Computed values

Calculations on an In_Sn center in SnSi4C5 in P3m1, #156 (site fraction 1/4) with DFT-PBEsol yield an a-axis length of 3.166 Å, a unit-cell parameter c of 13.15 Å, an average distance from the dopant site to its 4 nearest neighbors of 2.126 Å and a relative change in volume per atom of -0.210 %.

With DFT-PBEsol, we obtain for HgSbTe2 in P-6m2, #187 (remark: doubtful) a density of states N(E) averaged over approximately E_F ± 0.2 eV of 0.675 states/eV per atom and a mean Fermi velocity ⟨v_F⟩ of 4.822 10⁵ m/s.

With HSE06@PBE, we obtain for the (100) surface of Si3GeSn2 in Imm2 (8.2 Å film, hydrogen-capped) a computed E_g (direct) of 1.510 eV.

Calculations on δ′-dititanium nitride (001) (8.8 Å slab) with DFT-PBEsol yield an average nearest-neighbor distance of 2.041 Å, a z_max − z_min of the slab's atomic positions of 6.819 Å and a shortest interatomic distance d_min of 2.012 Å.